DFT results

Sn3Si7 (R3m) by PET-OMAD-S (machine-learned potential) => lowest optical-branch frequency at the BZ center (negative for an imaginary mode) 33.46 1/cm
tetragonal PbTiO3 (P4mm), +1.5% biaxial strain in the (100) plane by WC => lowest optical-branch frequency at the BZ center (negative for an imaginary mode) 60.06 1/cm
AlNbTe2 (P-3m1) by MACE-MPA-0 (machine-learned potential) => lowest optical-branch frequency at the BZ center (negative for an imaginary mode) 89.05 1/cm
Ag2Se (I4/mmm), biaxial ε∥ = +0.5%, (001) plane by DFT (PBE) => lowest optical-branch frequency at the BZ center (negative for an imaginary mode) 30.57 1/cm
AlPb2PS6 (Fm-3m) by DFT (PBEsol) => lowest optical-branch frequency at the BZ center (negative for an imaginary mode) -162.3 1/cm
Hf3Zr4Si (Pmm2) by MACE-MPA-0 (machine-learned potential) => lowest optical-branch frequency at the BZ center (negative for an imaginary mode) 21.21 1/cm
CsKCl2 (R-3m), at 2 GPa by DFT (PBEsol) => lowest optical-branch frequency at the BZ center (negative for an imaginary mode) 81.71 1/cm, direction-averaged optical dielectric constant 2.606, orientationally averaged refractive index in the long-wavelength limit 1.614, birefringence Δn (ne − no) 0.009
SnSe, two-dimensional (2D) nanosheet, in the GeSe lattice by DFT (PBEsol) => lowest optical-branch frequency at the BZ center (negative for an imaginary mode) 29.66 1/cm